* gaseous PhCN⁺, doublet, cation of: benzonitrile: ωB97X-D3(BJ) carbon–nitrogen bond length 1.160 Å, minimum bond length d_min(C–C) 1.370 Å, longest bond distance R(C–C) 1.440 Å, carbon–hydrogen bond length 1.093 Å
* low-density amorphous InGaZnO4 (4.75 g/cm³), O atom (neighbours Zn at 1.82 Å (which has 3 O), In at 2.10 Å (5 O), In at 2.23 Å (5 O); 3.91 Å from the defect) at an O vacancy (charge 0; the missing O was bonded to 3 In and 1 Ga; nearest metals In at 2.0 Å, Ga at 2.0 Å, In at 2.2 Å, In at 2.5 Å and Zn at 3.5 Å): r2SCAN ΔSCF (remark: not checked against measurements; a learned potential made the glass) O 1s core-level binding energy shift relative to the O average in the defect-free film -1.01 eV
* originally bare MgO(100) in which 8.5 O per nm² were replaced by 2 F apiece, 1.41 nm² supercell: r2SCAN+rVV10 (remark: a rebuilt layer, which a real surface needn't reach) VBM of the upper half of the slab vs. vacuum -7.44 eV, E_LUMO − E_vac for the upper half of the slab -1.34 eV
* amorphous Al2O3 surface with an OH density of 7.2 nm⁻², reaction [C2H5O]* + Ru(tmm)(CO)3 → [C2H5O]Ru(tmm)(CO)2* + CO (Ru(tmm)(CO)3 = tricarbonyl(trimethylenemethane)ruthenium) at a full inhibitor layer of ethanol (bound by EtOH + OH* → C2H5O* + H2O; 5.4 per nm²), at a gas pressure of 10 Pa, in a 1.11 nm² simulation cell: transition-state theory on ωB97M-V//r2SCAN+rVV10 (remark: not checked against measurements; one patch of a glass that a learned potential made; the slab has a lower form; with estimated vibrations) Arrhenius activation energy for reaction from the adsorbed state (250 °C) 1.87 eV, lg(k/s⁻¹) for the reaction starting from the adsorbed state, 250 °C -6.1, log10(k_rev/s⁻¹) at 250 °C 10.4, log10 of the reaction probability per impingement at T = 250 °C -18.4
* bare W(110) surface, reaction AlMe2(OiPr) → AlC4H10O* + CH3* (AlMe2(OiPr) = isopropoxodimethylaluminium) at a full inhibitor layer of (dimethylamino)trimethylsilane (bound by SiMe3(NMe2) → SiC5H14N* + ½ H2; 2.0 per nm²), at a gas pressure of 10 Pa, in a 1.48 nm² simulation cell: transition-state theory on r2SCAN+rVV10 (remark: not checked against measurements; from a constrained structure, not a true saddle; other bonds change too; the top may be a constrained point on the way into the layer; with estimated vibrations) log10 of the site-normalized net reaction rate in s⁻¹ at 150 °C, with competing channels neglected -6.5, log10 of the site-normalized net reaction rate in s⁻¹ at 250 °C, with competing channels neglected -5.6, log10 of the site-normalized net reaction rate in s⁻¹ at 350 °C, with competing channels neglected -4.9
* layered hexagonal (held flat) GaN with Sr on 8.33% of the cation sites and Sn on 8.33% of the cation sites, stress-free, one quasi-random Ga40Sr4Sn4N48 cell: r2SCAN+rVV10 (remark: not checked against measurements) E − Ewz 423.2 meV per formula unit
* alpha-quartz SiO2, C_Si–Vac_O pair, charge -2, C1 symmetry, local vibrational mode: the only one, mostly of atoms other than the defect's C, in a phonon gap: HSE06 at r2SCAN's lattice (remark: its lab check passed, but had no case like this; the structure may be metastable in r2SCAN) harmonic wavenumber ν̃ 985 cm-1
* a shorted capacitor of wurtzite Al0.67Sc0.33N (0001) between V-ended VN(111) electrodes, 8 cation planes thick, ordered alloy with zigzag chains of the rarer cation, rock-salt VN strained to fit the film, abrupt single-domain model: PBEsol with a finer k-mesh on r2SCAN+rVV10 geometries (remark: the same calculation in HSE06 missed its lab check; an electrode reconstructed) n-type Schottky barrier with polarisation pointing away from the interface 0.58 eV, n-type SBH (polarization into the interface) 1.28 eV, hole SBH at the interface on the tail side of the polarization vector 2.26 eV, depth of the valence-band maximum below the electrode Fermi level (P toward the interface) 1.55 eV